First-principles data

Formula & Symmetry & Theory & Result \\
\hline
monoclinic Ag₂CuP₄O₁₂ & #15 & r2SCAN shifted to the HSE06 gap & absorption threshold for vertical transitions at α = 1 μm⁻¹ 3.44 eV; computed E_onset − Eg 0.03 eV; absorption threshold for vertical transitions at α = 10 μm⁻¹ 5.97 eV; α_dir(589 nm) 0.00 per μm; theoretical maximum power conversion efficiency of a 0.5 μm thick solar cell from direct absorption 0.9 % \\
tetragonal intermetallic YZr₂Co₃ & #123 & r2SCAN meta-GGA & heat of formation -0.26 eV per atom \\